First-principles data

With MACE-MPA-0 (machine-learned potential), we obtain for Fe2Pt3Pd3 (P4mm) a min. optical phonon freq. at Γ (imag. as negative) of 89.58 cm-1.
Calculations on D03 triiron silicide with SevenNet-l3i5 (machine-learned potential) yield a min. optical phonon freq. at Γ (imag. as negative) of 177.7 cm-1.